First-principles data

At the r2SCAN+U level, trigonal CrSnSbO6 in P-31c shows a shear modulus of 113 GPa, a Young's modulus of 287 GPa, a Poisson ratio of 0.27, a density of 6.49 g/cm³, a hydrostatic bulk modulus of 207 GPa and a universal anisotropy index of 0.27.
According to r²SCAN, Ca3Co4Sn13 in Pm-3n has a shear modulus of 28.5 GPa, a Young's modulus of 76.1 GPa, a Poisson ratio of 0.33, a density of 7.21 g/cm³, a hydrostatic bulk modulus of 76.3 GPa and a universal anisotropy index of 0.39.
At the r²SCAN level, VMn2Rh in P4/mmm shows a shear modulus of 87.8 GPa, a Young's modulus of 220 GPa, a Poisson ratio of 0.25, a density of 7.97 g/cm³, a hydrostatic bulk modulus of 147 GPa and a universal anisotropy index of 0.25.
According to r²SCAN, tetragonal NbV5Rh2 in P-4m2 has a shear modulus of 108 GPa, a Young's modulus of 280 GPa, a Poisson ratio of 0.30, a density of 8.19 g/cm³, a hydrostatic bulk modulus of 227 GPa and a universal anisotropy index of 0.34.